Simulation summary

| Crystal | System | Method | Remark | O IAO charge (ground state) [e] |
|---|---|---|---|---|
| SiO2/Si(001) system with nitrogen incorporation | O atom (bonded to 2 Si at 1.63 to 1.65 Å with an angle of 153°; 3.2 Å from the defect's centre; 0.9 Å into the amorphous SiO2 from the interface) at an N dangling bond (backed by two Si) with Se in place of the N (charge 0; 2.1 Å into the amorphous SiO2 from the interface) in a stack | HSE06 | one small model of the interface | -0.89 |
| Al2O3/Si(001) | O atom (bonded to 3 Al at 1.77 to 1.94 Å; 2.7 Å into the amorphous Al2O3 from the interface) in a stack | HSE06 | one small model of the interface | -0.90 |
| amorphous InGaZnO4 capped with amorphous Al2O3 | O atom (bonded to 3 Al at 1.77 to 1.87 Å; 4.3 Å from the defect's centre; 4.6 Å into the amorphous Al2O3 from the interface) at an O vacancy (charge 0; 0.4 Å into the amorphous Al2O3 from the interface) in a stack | HSE06 | one small model of the interface; includes a wider rearrangement of the stack | -0.90 |
| SiO2/4H-SiC structure (polar faces) after nitridation | O atom (bonded to 2 Si at 1.66 Å with an angle of 118°; 2.6 Å from the defect's centre; 0.9 Å into the amorphous SiO2 from the interface at the Si face (0001) of 4H-SiC) at an O vacancy (charge 0; 0.9 Å into the amorphous SiO2 from the interface at the Si face (0001) of 4H-SiC) in a stack | HSE06 | one small model of the interface | -0.89 |
| SiO2 on strain-free, (001)-oriented Si0.5Ge0.5 | O atom (bonded to 2 Si at 1.60 to 1.63 Å with an angle of 135°; 3.4 Å from the defect's centre; 1.6 Å into the amorphous SiO2 from the interface) at a Ge dangling bond (backed by two Si and one Ge) (charge 0; spin moment 1 μB; 0.5 Å into the Si0.5Ge0.5 from the interface) in a stack | HSE06 | one small model of the interface; the alloy is an ordered stand-in | -0.91 |
| amorphous SiO2 capped with amorphous Al2O3 | O atom (bonded to 3 Al at 1.73 to 1.91 Å; 2.2 Å from the defect's centre; 5.2 Å into the amorphous Al2O3 from the interface) at an O vacancy (charge 0; 4.4 Å into the amorphous Al2O3 from the interface) in a stack | HSE06 | one small model of the interface; includes a wider rearrangement of the stack; atoms move off their sites | -0.89 |
| (0001) GaN capped with Al2O3 | O atom (bonded to 4 Al at 1.86 to 2.07 Å; 2.8 Å from the defect's centre; 3.8 Å into the amorphous Al2O3 from the interface at the N face (000-1) of GaN) at interstitial H (charge -1; 5.0 Å into the amorphous Al2O3 from the interface at the N face (000-1) of GaN) in a stack | HSE06 | one small model of the interface; the glass has partly ordered | -0.87 |
| amorphous InGaZn4O7 capped with amorphous Al2O3 | O atom (bonded to 3 Al at 1.73 to 1.96 Å; 5.4 Å into the amorphous Al2O3 from the interface) in a stack | HSE06 | one small model of the interface | -0.89 |
| a-Al2O3/β-Ga2O3(-201) | O atom (bonded to 2 Al at 1.77 to 1.78 Å and 1 Ga at 1.91 Å; 1.2 Å into the amorphous Al2O3 from the interface) in a stack | HSE06 | one small model of the interface; the glass has partly ordered | -0.86 |
| amorphous HfO2 on amorphous SiO2 | O atom (bonded to 1 Si at 1.61 Å and 1 Ti at 1.88 Å with an angle of 140°; bonded to the added Ti; 0.2 Å into the amorphous SiO2 from the interface) at Ti on Hf's site (charge -1; spin moment 1 μB; at the interface) in a stack | HSE06 | one small model of the interface; includes a wider rearrangement of the stack | -0.90 |
| orthorhombic Hf0.5Zr0.5O2(100) on amorphous SiO2 | O atom (bonded to 2 Si at 1.62 Å with an angle of 160°; 4.9 Å from the defect's centre; 5.3 Å into the amorphous SiO2 from the interface) at an O vacancy (charge 0; 3.3 Å into the amorphous SiO2 from the interface) in a stack | HSE06 | one small model of the interface; the alloy is an ordered stand-in | -0.91 |
| amorphous InGa3Zn2O8 capped with amorphous Al2O3 | O atom (bonded to 2 Ga at 1.84 to 1.88 Å and 1 Zn at 1.98 Å; 3.9 Å into the amorphous InGa3Zn2O8 from the interface) in a stack | HSE06 | one small model of the interface | -0.93 |
| Al2O3 on Al0.25Ga0.75N(0001) | O atom (bonded to 2 Al at 1.71 to 1.72 Å with an angle of 137°; 5.1 Å from the defect's centre; 1.5 Å into the amorphous Al2O3 from the interface at the N face (000-1) of Al0.25Ga0.75N) at an O vacancy (charge 0; 1.1 Å into the amorphous Al2O3 from the interface at the N face (000-1) of Al0.25Ga0.75N) in a stack | HSE06 | one small model of the interface; the glass has partly ordered; atoms move off their sites | -0.95 |
| amorphous Al2O3 capped with amorphous HfO2 | O atom (bonded to 4 Hf at 2.11 to 2.59 Å; 4.5 Å from the defect's centre; 3.4 Å into the amorphous HfO2 from the interface) at an O vacancy (charge +1; spin moment 1 μB; 4.1 Å into the amorphous HfO2 from the interface) in a stack | HSE06 | one small model of the interface; includes a wider rearrangement of the stack | -0.80 |
| Si4O5N2/Si(001) | O atom (bonded to 2 Si at 1.61 to 1.62 Å with an angle of 148°; 3.0 Å from the defect's centre; 2.6 Å into the amorphous Si4O5N2 from the interface) at an N dangling bond (backed by two Si) with S in place of the N (charge 0; 4.8 Å into the amorphous Si4O5N2 from the interface) in a stack | HSE06 | one small model of the interface | -0.91 |
| amorphous InGaZn4O7 capped with amorphous HfO2 | O atom (bonded to 3 Zn at 1.90 to 2.03 Å and 1 Hf at 2.42 Å; 2.6 Å from the defect's centre; 1.2 Å into the amorphous InGaZn4O7 from the interface) at an O vacancy with added NH (charge 0; 1.2 Å into the amorphous InGaZn4O7 from the interface) in a stack | HSE06 | one small model of the interface | -1.29 |
| amorphous In3GaZn2O8 capped with amorphous Al2O3 | O atom (bonded to 3 Al at 1.77 to 1.84 Å; 4.7 Å into the amorphous Al2O3 from the interface) in a stack | HSE06 | one small model of the interface | -0.89 |
| 4H-SiC(0001)/Al2O3 interface structure | O atom (bonded to 2 Al at 1.74 to 1.79 Å with an angle of 114°; 3.1 Å into the amorphous Al2O3 from the interface at the Si face (0001) of 4H-SiC) in a stack | HSE06 | one small model of the interface | -0.92 |
| SiO2 on Si0.75Ge0.25(001) strained to Si | O atom (bonded to 2 Si at 1.62 to 1.65 Å with an angle of 133°; 1.6 Å from the defect's centre; 3.0 Å into the amorphous SiO2 from the interface) at a Si dangling bond (backed by three O) (charge 0; spin moment 1 μB; 3.6 Å into the amorphous SiO2 from the interface) in a stack | HSE06 | one small model of the interface; the alloy is an ordered stand-in | -0.91 |
| ZrO2/SiO2 gate stack on Si(001) | O atom (bonded to 1 Si at 1.64 Å and 1 Zr at 1.96 Å with an angle of 128°; 2.0 Å into the amorphous SiO2 from the SiO2/ZrO2 interface nearest the channel's upper face) in a stack | HSE06 | one small model of the interface | -0.84 |
| amorphous HfO2 on amorphous InGa3Zn2O8 | O atom (bonded to 2 Ga at 1.83 to 1.84 Å and 1 In at 2.25 Å; 2.9 Å from the defect's centre; 5.0 Å into the amorphous InGa3Zn2O8 from the interface) at an O vacancy (charge 0; 2.5 Å into the amorphous InGa3Zn2O8 from the interface) in a stack | HSE06 | one small model of the interface | -0.81 |
| a-SiO2/β-Ga2O3(010) | O atom (bonded to 3 Ga at 1.83 to 1.93 Å; 2.2 Å into the β-Ga2O3 from the interface) in a stack | HSE06 | one small model of the interface | -0.77 |
| Al2SiO5 on GaN(0001) | O atom (bonded to 1 Si at 1.64 Å and 2 Al at 1.75 to 1.94 Å; 1.3 Å into the amorphous Al2SiO5 from the interface at the N face (000-1) of GaN) in a stack | HSE06 | one small model of the interface | -0.90 |
| HfO2/SiO2 bilayer on (001)-oriented Si0.75Ge0.25 epitaxially strained to the Si lattice | O atom (bonded to 1 Si at 1.61 Å and 1 Sb at 1.96 Å with an angle of 151°; bonded to the added Sb; 0.1 Å into the amorphous SiO2 from the Si0.75Ge0.25/SiO2 interface at the channel's lower face) at a Si dangling bond (backed by two Ge and one O) with Sb in place of the Si (charge 0; at the Si0.75Ge0.25/SiO2 interface at the channel's lower face) in a stack | HSE06 | one small model of the interface; the alloy is an ordered stand-in | -0.92 |